crystal & symmetry & case & functional & remark & result \\
\hline
ZrMoMn2Ru4 & R-3m & - & DFT-PBEsol & - & unit cell dimension a 4.332 Å; cell length c 21.31 Å; mass per unit volume 10.09 g/cc; average nearest-neighbor distance 2.600 Å; minimum first-shell coordination distance d$_{min}$ of Mn 2.590 Å; longest Mn bond length in the first coordination shell 3.072 Å \\
La$_{2}$ScAlO$_{6}$ & R$\bar{3}$ & - & DFT (r2SCAN) & - & calculated direct band gap 5.026 eV \\
L10 AgAu & P4/mmm & under uniaxial strain of +2% in the [100] direction & EAM (force field) & - & volume 17 A^3/atom \\
Ti3VSi2Ge2 & Pmmm & - & DFT (r2SCAN) & without LO-TO splitting & highest phonon wavenumber at q = 0 (without LO–TO splitting) 369 cm⁻¹ \\
Mg$_{2}$ZnO$_{3}$ & I4/mmm & (001)-plane biaxial strain: +1.6% & DFT-PBEsol & - & strain perpendicular to the (001) plane -1.195 % \\
TaNbS2Se2 & P3m1 & - & DFT (LDA) & - & N(E) within ~0.2 eV of E$_{F}$ 0.869 states/eV per atom \\
LaTiO$_{2}$S & P4/mmm & - & SevenNet-l3i5 (machine-learned potential) & - & volume 15 A^3/atom \\
FeCoNi$_{2}$ & R$\bar{3}$m & - & PBE+D2 & - & N(E) within ~0.2 eV of E$_{F}$ 1.004 states/eV per atom; ⟨v$_{F}$⟩ 3.187 10⁵ m/s; near-E$_{F}$ spin polarization -64.80 %; max. atomic spin moment m$_{s}$ 2.466 μB \\